Calculated properties

crystal & symmetry & theory & n⊥c (λ = 589 nm) & refractive index n in the crystallographic c direction at λ = 589 nm \\
\hline
U3ZnRb2S8 & R3m & r2SCAN+rVV10 shifted to the HSE06 gap & 3.07 & 1.96 \\